Calculated properties

Compound & Symmetry & Case & Method & Remark & Result \\
\hline
m-ZrO2 & - & S_O, charge-state-specific ground-state geometry & HSEsol & not checked against measurements & transition level ε(2+/0) measured from the VBM 2.17 eV; d(ET − EV)/dp, +2/0 level -12 meV/GPa; rate of change with pressure of EC − ET for the (+2/0) level 18 meV/GPa \\
(0001) LaF3 surface & - & top La atom (originally bonded to 9 F) carrying 3 CH3COO (the surface has 3 F fewer), surface area of 1.33 nm² per cell & r²SCAN+rVV10 & - & Bader atomic charge of La 2.38 e; overall QTAIM (Bader) charge of the ligands -2.30 e; Δz of the La atom (positive outward) 0.07 Å; bond length from the La atom to its nearest bonded surface atom 2.42 Å; CN of La to the surface (remaining bonds, excluding ligands) 7 \\
HfZrO4 & Pc & Pt on Hf's site, net spin 1 μB at charge +1 and 0 μB at charge 0 & HISS + one-dimensional multiphonon theory with HSE06 coupling & the host also self-traps holes; from an extrapolated curve; such values missed their lab check badly, and real capture can be far faster & direct non-radiative multiphonon capture cross-section for holes at 300 K, defect initially in charge state 0 7e-15 cm² \\
O-deficient orthorhombic Pca2_1 HfO2 with uncompensated vacancies on 3.12% of the O sites & - & (001) film, ε_biaxial = -2%, Hf32O62 per cell & LDA & not checked against measurements & cell parameter a 5.079 Å; b-axis lattice constant 4.874 Å; c-axis lattice parameter 5.051 Å \\
initially clean anatase TiO2(101) after adsorption of 2.6 HCl/nm² & - & surface area of 1.16 nm² per cell & r²SCAN+rVV10 & - & valence band edge of the slab, referenced to the vacuum level -7.92 eV; absolute conduction band edge energy of the slab (vacuum scale) -5.55 eV \\
Al & Fm-3m, No. 225 & substitutional Ti-P pair (both on Al sites), 108-site supercell, pair separation 4.66 Å, lattice-site separation 4.88 Å, 2 common host neighbors & r2SCAN & - & closest P-Al contact 2.58 Å; off-center displacement of P 0.28 Å \\
InGaZnO4 & P2/m, No. 10 & N_i, Ga and Zn ordered in rows, charge +2, spin 1/2, about Cs symmetry, nucleus: In with 6 O at 2.11 to 2.23 Å, 4.46 Å from the atom with the most spin, mean of 2 alike & HSE06 & the isotropic part lacks core polarization & ¹¹⁵In HFC tensor principal value closest to zero 3.48 MHz; A(¹¹⁵In) principal value (second largest in magnitude) 3.62 MHz; largest-magnitude principal value of the ¹¹⁵In hyperfine tensor 5.05 MHz \\
missing O atom near the interface of amorphous SiO2 with amorphous InGaZnO4, atomistic model 2 & - & 1.2 Å into the amorphous InGaZnO4 from interface 1, total charge 0, reaction: the O vacancy + H2 → 2 H on its cations & r²SCAN+rVV10 & one path at one site in one model; not checked against measurements & forward energy barrier 1.14 eV \\